With HSE, we obtain for vacant O site in amorphous Sn–Zn oxide (Sn:Zn = 1:2) (averaged over sites, E_F = CBM, ½O₂ reference) (remark: a learned potential made the glass; not checked against measurements; some of its traps are shallow in r2SCAN, and may ionise in a larger cell) a formation energy (charge 0) of 3.18 eV.
Calculations on Ga vacancy near the pseudomorphic Al₀.₂₅Ga₀.₇₅N/GaN(0001) interface (4.2 Å into the Al0.25Ga0.75N from interface 1, the Ga face, (0001), of GaN against Al0.25Ga0.75N, at a site bonded to 4 N, Fermi level at the VBM of GaN, against α-Ga) with r²SCAN (remark: one site in one model; the defect moves or rebonds away from this site; not checked against measurements) yield a formation energy (charge +2) of 7.73 eV.
With r2SCAN+rVV10//rev-vdW-DF2, we obtain for SiCHCH₂ on Al/Cu-terminated θ-CuAl₂(101) (remark: the same calculation in rev-vdW-DF2 missed its lab check) a formation energy (against CH4(g), SiH4(g) and H2(g)) of 2.27 eV.
With optB88-vdW//rev-vdW-DF2, we obtain for SiH₂CH₃ on silicon-terminated tetragonal WSi₂(112) with a pre-existing N(CH₃)₂ coverage of 4.0 per nm² (lateral cell area: 1.24 nm²) (remark: the same calculation in rev-vdW-DF2 missed its lab check on clean surfaces) a formation energy (against CH4(g), SiH4(g) and H2(g)) of -0.22 eV.
With HISS, we obtain for interstitial carbon near the 4H-SiC(0001)/Al₂O₃ interface (3.1 Å into the amorphous Al2O3 from interface 1, the Si face, (0001), of 4H-SiC against Al2O3, bonded to 1 Al + 2 O at charge +2, bonded to 4 Al at charge -4, Fermi level at the VBM of 4H-SiC, against graphite) (remark: one site in one model; not checked against measurements) a formation energy (charge 0) of 4.04 eV and a formation energy (charge -1) of 6.17 eV.
With r²SCAN, we obtain for a Si vacancy near the interface of SiO2 on Si0.75Ge0.25(110) strained to Si (2.6 Å into the Si0.75Ge0.25 from interface 2, at a site bonded to 2 Ge + 2 Si, Fermi level at the VBM of Si0.75Ge0.25, against Si) (remark: one site in one model; not checked against measurements) a formation energy (charge -1) of 3.65 eV and a formation energy (charge -2) of 4.30 eV.
Calculations on O_ad on Cp/Ru(101̄5) with a Cp surface density of 1.8 nm⁻² (lateral cell area: 1.69 nm²) with RPBE//rev-vdW-DF2 (remark: the same calculation in rev-vdW-DF2 missed its lab check on clean surfaces) yield a formation energy (against H2O(g) and H2(g)) of -0.55 eV.
With HSE, we obtain for an O vacancy near the interface of SiO₂ with the polar basal-plane faces of 4H-SiC, model 3 (a-SiO₂ on 4H-SiC(0001̄) (carbon face), 5.2 Å from interface 2 into the amorphous layer, 2 Si neighbours, E_F at the 4H-SiC valence band maximum, O₂ molecule reference) (remark: one site in one model; not converged with the cell's size; not checked against measurements) a formation energy (charge +2) of 4.56 eV.
Calculations on Ru(CH3C(O)CHC(CH2)O)(acac)(CO)2 adsorbed on Al/Ru-terminated RuAl(110) (acac: acetylacetonate) with RPBE//rev-vdW-DF2 (remark: the same calculation in rev-vdW-DF2 missed its lab check) yield a formation energy (against Ru(s), CH4(g), H2O(g) and H2(g)) of 16.86 eV.
With rev-vdW-DF2, we obtain for IrCp(CO) adsorbed on Ir(100) (remark: this method missed its lab check; an adsorbate's ring lies on the surface, and has nearly left its metal) a formation energy (against Ir(s), CH4(g), H2O(g) and H2(g)) of 4.71 eV.
Calculations on Ni(cyclo[CCHCHCHCH])Cp adsorbed on Al-terminated Ni2Al3(10-11) with r2SCAN+rVV10//rev-vdW-DF2 (remark: the same calculation in rev-vdW-DF2 missed its lab check) yield a formation energy (against Ni(s), CH4(g) and H2(g)) of 10.46 eV.
Calculations on V_O near the amorphous-Al₂O₃/ZnO(112̄0) interface (site with bonds to 3 Al in the amorphous Al₂O₃ layer, 4.2 Å from interface 2, E_F at the top of the ZnO valence band, with respect to O₂ molecules) with r²SCAN (remark: one site in one model; not converged with the cell's size; a lower structure may be missing; not checked against measurements) yield a formation energy (charge +2) of 1.01 eV.